DFT results

CH₃NCH₂O* + O* → CH₃NCHO* + OH* on Cu(111); RPBE//rev-vdW-DF2 (remark: not checked against measurements); reaction energy (each species adsorbed separately) -1.55 eV
O absorbed interstitially just under the Si-terminated IrSi(011) surface, axes b < a < c, 1.3 O atoms/nm², most stable site 2.15 to 4.3 Å deep; rev-vdW-DF2 (remark: a whole plane shifted sideways, so it may depend on the slab's size); vibrational frequency of O in the fixed host (lowest of three modes) 226 cm⁻¹; vibrational frequency of O in the fixed host (middle of three modes) 323 cm⁻¹; vibrational frequency of O in the fixed host (highest of three modes) 686 cm⁻¹
GaN in P6₃mc, (0001) I2 intrinsic stacking fault; PBEsol on r²SCAN geometries (remark: the same calculation in r2SCAN missed its lab check); fault energy 43.2 mJ/m²
reaction TiSi2(s) + SiH3N(CH3)2(g) → 2 SiC(s) + TiN(s) + Si(s) + 9/2 H2(g); rev-vdW-DF2 (remark: not checked against measurements); electronic reaction energy -2.28 eV; reaction free energy with each gas at 1 bar (200 °C) -4.56 eV; reaction free energy with each gas at 1 bar (300 °C) -4.89 eV; reaction free energy with each gas at 1 bar (400 °C) -5.23 eV
clean W(110) surface, bis(ethylcyclopentadienyl)ruthenium adsorbed, 1.13 nm² supercell, gas pressure 10 Pa; transition-state theory on r²SCAN+rVV10 (remark: crowded by its periodic images; the adsorbed molecule has a nearly broken bond); log10 of the equilibrium fractional coverage by the intact molecule, ignoring reactions (250 °C) 0.0
gas-phase dissociative electron attachment e⁻ + SnH3Ph → SnH3⁻ + Ph; CCSD(T)//ωB97X-D3(BJ) (remark: not checked against measurements); thermochemical threshold energy at 0 K 1.48 eV
a-SiN:H with 20 at.% H (Si₄₄N₆₂H₂₆ model), reaction Si-H + H2 → Si-H + H2 of one molecule with one Si-H bond, one typical 1.47 Å Si–H bond, bonded neighbours: 1 H and 3 N for the target Si, 1 Si for the outgoing H; r²SCAN+rVV10 (remark: the glass is a bond-switching model; other bonds change too); zero-point correction to the transition-state energy (relative to the free gas and the empty glass) 0.12 eV
zinc-blende Ge₀.₅Si₀.₅, Nb_Ge, ordered structure, charge state -1, 2 unpaired electrons; DFT (r2SCAN); displacement of Nb from the lattice site 0.00 Å